DFT results

Calculations on a neutral Ti-on-Ru antisite in TiNbRu2 (Fm-3m) (32-atom cell, from the pure elements) with PET-MAD-S 1.6 (machine-learned potential) yield a formation energy E_f of 0.44 eV.